{"compound": "ZrS", "space_group": "P4/nmm", "system": "-1.6% biaxial strain in the (110) plane", "method": "optB88-vdW", "remark": "doubtful", "average electron speed at the Fermi level [10⁵ m/s]": 4.813}
{"compound": "orthorhombic BeZnTe2", "space_group": "Pmc21", "method": "hybrid DFT (HSE06)", "calculated band gap [eV]": 2.50}